First-principles data

Crystal	Space group	Functional	Result
intermetallic LaMgAgIn	F-43m	r2SCAN	La 5d orbital occupancy per atom 2.7; occupied La 5d band center relative to the Fermi level -2.16 eV; La 4f orbital occupancy per atom 0.1; occupied La 4f band center relative to the Fermi level -1.60 eV; Ag 4d orbital occupancy per atom 9.8; occupied Ag 4d band center relative to the Fermi level -4.98 eV
Sr2Au3Sn4Bi	P-4m2	r2SCAN	Bi 6s orbital occupancy per atom 1.8; occupied Bi 6s band center relative to the Fermi level -11.53 eV; Bi 6p orbital occupancy per atom 3.3; occupied Bi 6p band center relative to the Fermi level -4.00 eV